Calculations on a Te_{As} center (site 4 of 4) in Ga5Al2As4Sb3 (Cm) (1-in-12 replacement) with DFT (PBEsol) (remark: doubtful) yield a substitution energy of 0.6 eV.

With PET-OMat-S (machine-learned potential), we obtain for Bi substituting for Nd in NdTlS2 (R-3m) (1 in 7) a substitution energy of 4.2 eV.

Calculations on Co substituting for Ni in Cr2NiB2 (Immm) (1 in 7) with DFT (r2SCAN) yield a substitution energy of 0.2 eV.

With DFT (LDA), we obtain for Sc substituting for Ge in GeBi2Te4 (R-3m) (1 in 4) (remark: doubtful: it includes the strain energy of another functional's geometry) a substitution energy of -2.1 eV.

With vdW-DF-C09, we obtain for Cd substituting for Zn in Pd2NiZn (P4/mmm) (1 in 8) (remark: doubtful: it includes the strain energy of another functional's geometry) a substitution energy of 0.9 eV.

Calculations on a Na_{Ba} center (12-fold site) in Ba3SrNb2O9 (P-3m1) (1-in-9 replacement) with r2SCAN+D3(BJ)-ATM (remark: doubtful: the cell's symmetry or starting geometry may have kept it from a lower structure) yield a substitution energy of 5.5 eV.

Calculations on a Se_{O} center (next to 2 Ca and 3 Ti) in CaTi2O4 (Cmcm) (1-in-24 replacement) with r2SCAN+rVV10 yield a substitution energy of 6.4 eV.

Calculations on Sn substituting for P in Cu3P (P63cm) (1 in 6) with DFT (PBEsol) yield a substitution energy of 1.0 eV.

With PET-OMAD-S (machine-learned potential), we obtain for a Ga_{Zn} center in Cu2ZnGeTe4 (I-4) (1-in-4 replacement) a substitution energy of 0.3 eV.

With SOGGA, we obtain for Sc substituting for Ca (12-fold site) in Ca3Pd9B2Ge (P-3) (1 in 9) (remark: doubtful: it includes the strain energy of another functional's geometry) a substitution energy of -0.9 eV.

With hybrid DFT (HSE06), we obtain for a Hg_{In} center in Pt7In (Fm-3m) (1-in-4 replacement) (remark: doubtful) a substitution energy of 1.6 eV.

With hybrid DFT (HSE06), we obtain for a Cu_{Zn} center in B2 ZrZn (1-in-16 replacement) (remark: doubtful: it includes the strain energy of another functional's geometry) a substitution energy of 0.5 eV.

With DFT (PBEsol), we obtain for a Co_{Cu} center in CaNi3CuB (P6/mmm) (1-in-6 replacement) a substitution energy of 0.8 eV.

Calculations on an Ag_{Cu} center in CuMnBr6 (C2/m) (1-in-4 replacement) with MACE-MPA-0 (machine-learned potential) (remark: doubtful: it includes the strain energy of another functional's geometry) yield a substitution energy of 0.0 eV.

Calculations on a Cd_{Au} center in CaAuZn3 (C2/c) (1-in-6 replacement) with DFT (LDA) (remark: doubtful: it includes the strain energy of another functional's geometry) yield a substitution energy of 1.0 eV.

With DFT (PBEsol), we obtain for Mg substituting for Al (site 3 of 3) in In2Ga2Al3N7 (Cm) (1 in 6) a substitution energy of 2.9 eV.

With hybrid DFT (HSE06), we obtain for a Sb_{Se} center in tricobalt tetraselenide (I4_1/amd) (1-in-16 replacement) (remark: doubtful: it includes the strain energy of another functional's geometry) a substitution energy of 0.7 eV.

Calculations on a Ta_{V} center in 1T-vanadium disulfide (P-3m1) (1-in-9 replacement) with DFT (LDA) (remark: doubtful: it includes the strain energy of another functional's geometry) yield a substitution energy of -0.3 eV.

Calculations on Se substituting for N (site 3 of 4) in Hf5Zr2C3N4 (Cm) (1 in 12) with DFT (PBEsol) yield a substitution energy of 3.7 eV.

Calculations on Ga substituting for W in Ba3W2O9 (R-3c) (1 in 4) with DFT (LDA) (remark: doubtful: it includes the strain energy of another functional's geometry) yield a substitution energy of 8.7 eV.

Calculations on a Sn_{Hf} center in ordered Hf0.5Zr1.5N (Cmmm) (1-in-4 replacement) with GAM yield a substitution energy of 2.5 eV.

With DFT (r2SCAN), we obtain for a Se_{O} center (next to 2 Si) in K2NiF4-type dicalcium silicate (1-in-20 replacement) a substitution energy of 8.0 eV.

Calculations on C substituting for Zn in Zn2SiO4 (I-42d) (1 in 8) with DFT (r2SCAN) yield a substitution energy of 7.1 eV.

Calculations on Sb substituting for Sn (site 1 of 3) in Sn5Te6 (C2/m) (1 in 15) with hybrid DFT (HSE06) (remark: doubtful: it includes the strain energy of another functional's geometry) yield a substitution energy of 0.2 eV.

Calculations on Sn substituting for Al (site 1 of 2) in Ga2Al3N5 (I-4m2) (1 in 15) with DFT (PBEsol) yield a substitution energy of 4.9 eV.

Calculations on a Sn_{Ga} center in Sc2AgGa (P4/mmm) (1-in-8 replacement) with DFT (r2SCAN) yield a substitution energy of 0.2 eV.

With MACE-MPA-0 (machine-learned potential), we obtain for a S_{N} center (site 2 of 6) in In2AlN3 (P3m1) (1-in-18 replacement) a substitution energy of 0.3 eV.

With MACE-MPA-0 (machine-learned potential), we obtain for a Sn_{Ga} center in Ga2Se5 (I4/m) (1-in-8 replacement) a substitution energy of 0.5 eV.

With SevenNet-l3i5 (machine-learned potential), we obtain for Tc substituting for Ru in FeSi-type RuSi (P213) (1 in 16) a substitution energy of 0.2 eV.

With hybrid DFT (HSE06), we obtain for a Sr_{La} center in LaYIn6 (P4/mmm) (1-in-4 replacement) a substitution energy of 1.1 eV.

With DFT (PBEsol), we obtain for a Pt_{Co} center in Heusler MnCo2Sn (1-in-16 replacement) a substitution energy of -0.3 eV.

Calculations on an Al_{B} center (4-fold site) in alpha-potassium octahydrotriborate (1-in-12 replacement) with DFT (r2SCAN) yield a substitution energy of 0.5 eV.